Calculated properties

Within HSE, a (10-10) film of ZnTe (about 7 Å thick, with Se for the outermost Te) is found to have a calculated band-gap energy of 2.87 eV.

Ti5C2N3 (Immm) was studied in GGA-PBE, where its calculated band-gap energy equals 0.00 eV.

Within GGA-PBE, NbSeSBr2 (Cm) is found to have a calculated band-gap energy of 1.03 eV.

GeSiO4 (100) (P-421m) (8.6 Å film) was studied in HSE06@PBE, where its calculated band-gap energy equals 4.79 eV.